Relaxed structures from a DFT study of the ligand transfer F* + In(CH3)3 → CH3* + InF(CH3)2, which hands CH3 to a top In atom (originally bonded to 3 O and 3 F) on fluorinated bixbyite In2O3(111), with 3.4 F per nm²

They can include metastable forms and reference structures, such as a clean host or a free molecule. Learned potentials proposed many of the starting structures, and made any amorphous part.

A slab (C3F12H9In49O66), relaxed in r2SCAN+rVV10 with the first 43 atoms held:
139
Lattice="14.3236 0 0 -7.1618 12.4046 0 0 0 25" pbc="T T F"
F 4.151 0.143 6.001
F 12.12 3.526 6
F 5.206 8.733 6
F -0.077 6.39 6.285
F 1.662 9.144 6.285
F -1.592 9.274 6.285
O 3.451 6.006 6.653
O -3.689 6.41 6.653
O 0.23 12.391 6.653
O 8.844 3.03 6.839
O 5.36 3.228 6.839
O 7.274 6.145 6.839
O 10.521 0.148 6.889
O 2.026 3.216 6.889
O 8.93 9.039 6.889
In -1.907 5.341 7.19
In 3.485 8.084 7.189
In -1.586 11.382 7.19
In 3.672 1.929 7.34
In 7.034 1.99 7.258
In 10.812 2.217 7.339
In 9.079 5.097 7.258
In 5.366 5.315 7.258
In 6.993 8.256 7.339
In -0.003 8.269 7.433
In 1.715 5.209 7.535
In -3.512 8.311 7.536
In 1.789 11.287 7.535
In 0.351 2.24 7.654
In -5.401 10.977 7.654
In 5.042 11.591 7.654
O 1.878 0.639 7.798
O 12.827 1.309 7.797
O 6.772 10.455 7.797
O -0.246 4.362 8.107
O 3.502 10.012 8.106
O -3.265 10.432 8.107
O 5.278 0.785 8.201
O 11.001 4.179 8.202
O 5.2 7.438 8.201
O -1.668 7.31 8.318
O 1.661 7.307 8.317
O -0.001 10.191 8.318
O 7.324 2.246 9.327
O 5.467 4.936 9.322
O 8.728 5.202 9.336
O 10.553 1.843 9.545
O 3.477 2.347 9.532
O 7.453 8.216 9.535
O 1.934 4.882 9.706
O -3.912 8.288 9.707
O 1.975 11.642 9.719
O 0.297 2.027 9.829
O -5.564 11.138 9.833
O 5.248 11.645 9.838
In 2.057 0.869 10.147
In 12.547 1.352 10.136
In 6.875 10.186 10.15
In 5.402 1.307 10.192
In 10.499 4.048 10.211
In 5.581 7.06 10.202
In 0.003 4.15 10.306
In -3.583 10.335 10.306
In 3.558 10.311 10.346
In 7.169 4.126 10.368
In 3.826 4.227 10.45
In 8.762 1.197 10.482
In 1.792 6.94 10.486
In 8.903 6.979 10.467
In -2.061 7.398 10.469
In 0.288 10.476 10.481
O -0.306 6.251 10.782
O -1.609 9.539 10.78
O -1.92 3.397 10.923
O 1.889 9.028 10.86
O 5.191 9.035 10.922
O -3.266 12.378 10.932
O 6.86 0.069 11.078
O 10.843 5.93 11.132
O 3.785 6.404 11.096
O 5.605 3.042 11.382
O 8.894 3.295 11.388
O 7.008 6.025 11.381
O 1.657 0.975 12.29
O 12.679 0.965 12.274
O 7.167 10.475 12.3
O 9.091 0.793 12.526
O 0.263 3.937 12.508
O 3.338 4.069 12.455
O 9.033 7.47 12.471
O -3.896 10.212 12.506
O 3.632 10.638 12.554
O 1.52 6.933 12.754
O -1.861 7.641 12.824
O 0.354 10.31 12.777
In -0.333 6.045 12.971
In -1.77 9.705 12.958
In -1.689 3.078 13.087
In 5.365 9.373 13.086
In -3.699 12.354 13.097
In 7.21 0.061 13.219
In 2.044 9.073 13.165
In -7.152 12.403 13.161
In 3.528 6.042 13.285
In -3.665 6.347 13.323
In 10.913 0.191 13.377
In 1.896 2.935 13.442
In 8.745 9.291 13.441
In 8.964 2.95 13.47
In 5.224 3.17 13.457
In 7.29 6.277 13.463
O 3.839 8.082 13.714
O -2.003 5.069 13.752
O -1.826 11.636 13.764
O 7.042 2.117 13.879
O 8.972 5.043 13.879
O 5.48 5.225 13.877
O 3.657 1.845 14.012
O 10.907 2.26 13.966
O 6.935 8.3 14.015
F 0.056 1.899 14.317
F -5.542 11.424 14.324
F 5.537 11.561 14.341
F 2.186 4.763 14.634
F -4.125 8.144 14.641
H 0.057 8.33 14.755
F 2.269 11.872 14.794
H 1.555 7.494 15.258
C 0.988 8.424 15.327
H 4.226 8.999 16.189
H -0.622 11.323 16.246
H 0.615 8.435 16.364
In 1.919 10.383 16.359
H 4.592 10.673 16.666
C 3.93 9.825 16.837
C 0.134 11.365 17.034
H 7.503 0.006 17.259
H 4.022 9.513 17.877
H -0.276 10.889 17.925

A slab (C3F12H9In49O66), relaxed in r2SCAN+rVV10 with the first 43 atoms held:
139
Lattice="14.3236 0 0 -7.1618 12.4046 0 0 0 25" pbc="T T F"
F 4.151 0.143 6.001
F 12.12 3.526 6
F 5.206 8.733 6
F -0.077 6.39 6.285
F 1.662 9.144 6.285
F -1.592 9.274 6.285
O 3.451 6.006 6.653
O -3.689 6.41 6.653
O 0.23 12.391 6.653
O 8.844 3.03 6.839
O 5.36 3.228 6.839
O 7.274 6.145 6.839
O 10.521 0.148 6.889
O 2.026 3.216 6.889
O 8.93 9.039 6.889
In -1.907 5.341 7.19
In 3.485 8.084 7.189
In -1.586 11.382 7.19
In 3.672 1.929 7.34
In 7.034 1.99 7.258
In 10.812 2.217 7.339
In 9.079 5.097 7.258
In 5.366 5.315 7.258
In 6.993 8.256 7.339
In -0.003 8.269 7.433
In 1.715 5.209 7.535
In -3.512 8.311 7.536
In 1.789 11.287 7.535
In 0.351 2.24 7.654
In -5.401 10.977 7.654
In 5.042 11.591 7.654
O 1.878 0.639 7.798
O 12.827 1.309 7.797
O 6.772 10.455 7.797
O -0.246 4.362 8.107
O 3.502 10.012 8.106
O -3.265 10.432 8.107
O 5.278 0.785 8.201
O 11.001 4.179 8.202
O 5.2 7.438 8.201
O -1.668 7.31 8.318
O 1.661 7.307 8.317
O -0.001 10.191 8.318
O 7.323 2.237 9.336
O 5.448 4.942 9.328
O 8.719 5.179 9.338
O 3.469 2.353 9.532
O 7.461 8.201 9.525
O 10.546 1.832 9.558
O 1.928 4.891 9.711
O -3.909 8.283 9.709
O 1.964 11.652 9.717
O 0.294 2.029 9.83
O -5.556 11.133 9.83
O 5.275 11.648 9.82
In 2.054 0.867 10.143
In 12.546 1.348 10.143
In 6.89 10.173 10.143
In 5.391 1.318 10.191
In 10.49 4.029 10.211
In 5.573 7.048 10.204
In -0.002 4.15 10.313
In -3.573 10.329 10.318
In 3.584 10.316 10.282
In 7.159 4.113 10.372
In 8.759 1.186 10.525
In 3.81 4.236 10.466
In 1.776 6.95 10.491
In 8.904 6.966 10.461
In -2.065 7.393 10.478
In 0.27 10.488 10.475
O -0.295 6.254 10.797
O 1.895 9.045 10.813
O -1.606 9.537 10.804
O -1.925 3.391 10.93
O 5.208 9.018 10.906
O -3.27 12.38 10.931
O 6.852 0.083 11.086
O 10.83 5.913 11.12
O 3.758 6.435 11.125
O 5.575 3.057 11.38
O 8.891 3.258 11.404
O 7.001 6.009 11.379
O 1.646 0.98 12.282
O 12.66 0.961 12.287
O 7.18 10.475 12.287
O 3.709 10.683 12.401
O 0.248 3.945 12.516
O 3.309 4.112 12.471
O 9.019 7.457 12.465
O -3.892 10.201 12.512
O 9.05 0.747 12.623
O 1.475 7.035 12.838
O -1.898 7.607 12.791
O 0.358 10.311 12.772
In -0.345 6.052 12.993
In 2.12 9.222 13.032
In -1.761 9.66 13.016
In -1.708 3.061 13.096
In 5.377 9.391 13.071
In -3.718 12.352 13.091
In 7.131 0.084 13.229
In -7.159 12.401 13.151
In 3.467 6.103 13.32
In 10.643 6.332 13.318
In 10.898 0.141 13.41
In 1.88 2.945 13.445
In 8.747 9.283 13.433
In 8.944 2.943 13.494
In 5.184 3.219 13.456
In 7.272 6.278 13.459
O 3.781 8.181 13.744
O 6.996 2.16 13.846
O -2.023 5.049 13.753
O -1.857 11.626 13.759
O 8.952 5.036 13.88
O 5.432 5.281 13.878
O 3.641 1.856 13.995
O 10.884 2.218 13.988
O 6.926 8.302 13.998
F 0.041 1.89 14.316
F -5.546 11.431 14.314
F 5.531 11.51 14.319
F 2.143 4.785 14.635
F -4.134 8.132 14.633
F 2.481 11.182 14.646
H 0.264 8.508 14.819
H -0.972 9.733 15.315
C -0.116 9.126 15.64
H 6.639 0.258 16.03
H 8.257 0.951 16.292
H -0.472 8.439 16.412
In 1.313 10.611 16.512
C 7.558 0.177 16.617
H 3.179 8.795 17.338
H 3.878 10.423 17.386
C 2.992 9.832 17.619
H 7.286 0.406 17.651
H 2.82 9.878 18.695

A slab (C3F12H9In49O66), relaxed in r2SCAN+rVV10 with the first 43 atoms held:
139
Lattice="14.3236 0 0 -7.1618 12.4046 0 0 0 25" pbc="T T F"
F 4.151 0.143 6.001
F 12.12 3.526 6
F 5.206 8.733 6
F -0.077 6.39 6.285
F 1.662 9.144 6.285
F -1.592 9.274 6.285
O 3.451 6.006 6.653
O -3.689 6.41 6.653
O 0.23 12.391 6.653
O 8.844 3.03 6.839
O 5.36 3.228 6.839
O 7.274 6.145 6.839
O 10.521 0.148 6.889
O 2.026 3.216 6.889
O 8.93 9.039 6.889
In -1.907 5.341 7.19
In 3.485 8.084 7.189
In -1.586 11.382 7.19
In 3.672 1.929 7.34
In 7.034 1.99 7.258
In 10.812 2.217 7.339
In 9.079 5.097 7.258
In 5.366 5.315 7.258
In 6.993 8.256 7.339
In -0.003 8.269 7.433
In 1.715 5.209 7.535
In -3.512 8.311 7.536
In 1.789 11.287 7.535
In 0.351 2.24 7.654
In -5.401 10.977 7.654
In 5.042 11.591 7.654
O 1.878 0.639 7.798
O 12.827 1.309 7.797
O 6.772 10.455 7.797
O -0.246 4.362 8.107
O 3.502 10.012 8.106
O -3.265 10.432 8.107
O 5.278 0.785 8.201
O 11.001 4.179 8.202
O 5.2 7.438 8.201
O -1.668 7.31 8.318
O 1.661 7.307 8.317
O -0.001 10.191 8.318
O 7.281 2.259 9.339
O 5.405 4.944 9.347
O 8.71 5.201 9.323
O 10.534 1.845 9.528
O 7.456 8.214 9.522
O 3.472 2.357 9.57
O 1.947 4.878 9.734
O -3.905 8.288 9.703
O 1.957 11.651 9.701
O 0.294 2.018 9.829
O -5.557 11.134 9.827
O 5.262 11.648 9.816
In 2.057 0.862 10.144
In 12.528 1.351 10.135
In 6.88 10.179 10.124
In 5.401 1.301 10.211
In 10.485 4.044 10.208
In 5.574 7.064 10.199
In -0.004 4.137 10.314
In -3.576 10.326 10.306
In 3.572 10.343 10.296
In 7.133 4.146 10.367
In 8.738 1.211 10.461
In 1.789 6.917 10.496
In 8.909 6.978 10.451
In -2.052 7.391 10.469
In 0.267 10.494 10.467
In 3.797 4.221 10.579
O -0.285 6.249 10.8
O 1.895 9.02 10.777
O -1.602 9.528 10.787
O -1.933 3.385 10.919
O 5.184 9.041 10.908
O -3.265 12.364 10.926
O 6.86 0.056 11.124
O 10.846 5.929 11.107
O 3.789 6.422 11.167
O 5.54 3.067 11.406
O 8.861 3.335 11.378
O 7.014 6.048 11.366
O 1.654 0.938 12.291
O 12.622 0.924 12.252
O 7.189 10.464 12.26
O 9.103 0.86 12.462
O 0.265 3.908 12.489
O 9.058 7.475 12.456
O -3.875 10.2 12.51
O 3.616 10.696 12.459
O 3.275 4.175 12.678
O -1.863 7.614 12.815
O 0.377 10.215 12.803
O 1.513 6.976 12.86
In -0.332 6.024 12.991
In 2.117 9.114 12.955
In -1.754 9.671 12.976
In -1.694 3.028 13.088
In 5.398 9.45 13.068
In -3.65 12.317 13.09
In 7.135 12.37 13.122
In 7.326 0.005 13.321
In -3.645 6.335 13.309
In 10.829 0.184 13.412
In 1.853 2.819 13.437
In 3.704 6.173 13.351
In 7.364 6.292 13.443
In 8.763 9.289 13.446
In 8.967 2.954 13.456
In 5.254 3.154 13.495
O -2.015 5.024 13.708
O 3.835 8.249 13.73
O -1.768 11.6 13.76
O 7.062 2.106 13.889
O 9.018 5.044 13.877
O 5.599 5.215 13.851
O 3.688 1.806 13.966
O 10.895 2.24 13.999
O 6.941 8.308 13.987
F -0.096 1.769 14.272
F -5.562 11.393 14.307
F 5.493 11.452 14.291
F -4.12 8.133 14.639
F 1.957 11.883 14.617
H 2.305 6.338 15.061
F 1.324 3.833 15.175
H 0.019 7.111 15.455
H 3.511 5.01 15.571
H -1.187 5.842 15.841
C 3.043 5.97 15.779
H 3.72 6.736 16.139
C -0.369 6.444 16.241
In 1.266 5.183 16.934
H -0.774 7.091 17.021
H 2.363 3.147 18.329
C 1.568 3.847 18.585
H 0.656 3.292 18.796
H 1.859 4.399 19.478

A slab (CF11H3In48O66), relaxed in r2SCAN+rVV10 with the first 43 atoms held:
129
Lattice="14.3236 0 0 -7.1618 12.4046 0 0 0 25" pbc="T T F"
F 4.151 0.143 6.001
F 12.12 3.526 6
F 5.206 8.733 6
F -0.077 6.39 6.285
F 1.662 9.144 6.285
F -1.592 9.274 6.285
O 3.451 6.006 6.653
O -3.689 6.41 6.653
O 0.23 12.391 6.653
O 8.844 3.03 6.839
O 5.36 3.228 6.839
O 7.274 6.145 6.839
O 10.521 0.148 6.889
O 2.026 3.216 6.889
O 8.93 9.039 6.889
In -1.907 5.341 7.19
In 3.485 8.084 7.189
In -1.586 11.382 7.19
In 3.672 1.929 7.34
In 7.034 1.99 7.258
In 10.812 2.217 7.339
In 9.079 5.097 7.258
In 5.366 5.315 7.258
In 6.993 8.256 7.339
In -0.003 8.269 7.433
In 1.715 5.209 7.535
In -3.512 8.311 7.536
In 1.789 11.287 7.535
In 0.351 2.24 7.654
In -5.401 10.977 7.654
In 5.042 11.591 7.654
O 1.878 0.639 7.798
O 12.827 1.309 7.797
O 6.772 10.455 7.797
O -0.246 4.362 8.107
O 3.502 10.012 8.106
O -3.265 10.432 8.107
O 5.278 0.785 8.201
O 11.001 4.179 8.202
O 5.2 7.438 8.201
O -1.668 7.31 8.318
O 1.661 7.307 8.317
O -0.001 10.191 8.318
O 7.313 2.249 9.329
O 5.459 4.956 9.325
O 8.715 5.219 9.327
O 10.551 1.847 9.541
O 3.477 2.341 9.536
O 7.441 8.245 9.548
O 1.93 4.866 9.715
O -3.909 8.28 9.698
O 1.967 11.644 9.703
O 0.286 2.019 9.838
O -5.559 11.138 9.838
O 5.258 11.649 9.834
In 2.056 0.865 10.17
In 5.416 1.285 10.21
In 12.533 1.338 10.166
In 10.474 4.061 10.195
In 5.569 7.092 10.214
In 6.888 10.217 10.205
In 0.003 4.12 10.312
In -3.57 10.326 10.301
In 3.571 10.329 10.307
In 7.16 4.139 10.368
In 3.838 4.224 10.438
In 8.753 1.201 10.464
In 1.776 6.914 10.47
In 8.891 6.997 10.462
In -2.061 7.383 10.472
In 0.272 10.486 10.467
O -0.3 6.207 10.81
O 1.882 9.01 10.777
O -1.593 9.511 10.772
O -1.936 3.414 10.898
O -3.262 12.37 10.932
O 5.203 9.063 10.963
O 6.871 0.042 11.124
O 10.83 5.934 11.132
O 3.761 6.443 11.111
O 5.604 3.045 11.376
O 8.884 3.334 11.384
O 6.992 6.039 11.376
O 1.667 0.989 12.309
O 12.618 0.981 12.323
O 3.35 4.112 12.433
O 7.152 10.59 12.378
O 9.099 0.858 12.469
O 9.012 7.501 12.461
O -3.864 10.177 12.462
O 3.565 10.664 12.471
O 0.207 3.825 12.605
O 1.482 6.946 12.829
O -1.863 7.613 12.825
O 0.365 10.201 12.816
In 12.481 3.085 13.025
In -0.358 6.007 12.992
In 2.097 9.081 12.962
In -1.767 9.679 12.96
In 5.343 9.453 13.133
In -3.67 12.327 13.104
In 7.315 0.005 13.321
In -0.011 0.073 13.346
In 3.514 6.068 13.312
In 10.628 6.368 13.321
In 10.804 0.17 13.442
In 1.967 2.922 13.373
In 8.747 9.326 13.439
In 8.927 2.97 13.468
In 5.26 3.181 13.457
In 7.273 6.314 13.455
O -2.052 5.055 13.746
O 3.78 8.141 13.747
O -1.783 11.613 13.748
O 7.043 2.114 13.889
O 8.945 5.07 13.871
O 5.465 5.251 13.873
O 3.701 1.849 13.986
O 10.842 2.259 14.034
O 6.915 8.332 13.994
F -5.326 11.319 14.358
F 5.284 11.382 14.366
F 2.197 4.72 14.622
F -4.129 8.137 14.632
F 1.913 11.909 14.638
C 0.106 1.365 15.125
H -0.503 2.275 15.173
H 1.135 1.619 15.416
H -0.259 0.721 15.929
